We ran r²SCAN on Y$_4$Co$_4$Ga (C2/m, monoclinic) and found that its 4p orbital population per Ga atom (occupied states) is 2.6 and its occupied Ga 4p band centre relative to E$_F$ is -2.61 eV. We ran r2SCAN+rVV10 on C$_{13}$H$_{16}$N$_2$O$_3$ (P-1, triclinic) and found that its electron band mass is 15.00 m0. We ran r²SCAN on Nb$_2$TeO$_8$ (C2/m, monoclinic) and found that its electron DOS effective mass is 0.84 m0, its effective density of states for electrons at T = 300 K is 1.9e+19 per cm³, its energy separation to the next conduction band is 1.87 eV, its effective hole mass is 5.4 m0, its density of states effective mass of holes is 9.3 m0 and its effective density of states in the valence band at 300 K is 7.1e+20 per cm³. When V4Pt5Zn (P4/mmm) is calculated with r²SCAN, the total magnetic moment per atom is 0.00 Bohr magnetons per atom. We ran r²SCAN on MgIrSn (F-43m, cubic) and found that its average interband ε₂ between 800 and 2500 nm is 22. When V$_2$Mo$_4$Ge$_3$C$_3$ (C2/c, monoclinic) is calculated with r²SCAN, the Fermi-level DOS projected onto V 3d orbitals (per eV per V atom) is 1.01, the Fermi-level DOS projected onto Mo 4d orbitals (per eV per Mo atom) is 0.79, the Fermi-level DOS projected onto Ge 4s orbitals (per eV per Ge atom) is 0.038, the Fermi-level DOS projected onto Ge 4p orbitals (per eV per Ge atom) is 0.22 and the Fermi-level DOS projected onto C 2p orbitals (per eV per C atom) is 0.095. When UPtGa (P-62m, hexagonal) is calculated with r²SCAN, the nearest-neighbour Pt–Ga distance is 2.66 Å and the nearest-neighbour U–Pt distance is 2.95 Å. When YCuAs$_2$ (P4/nmm, tetragonal) is calculated with r²SCAN, the formation energy is -0.93 eV atom⁻¹.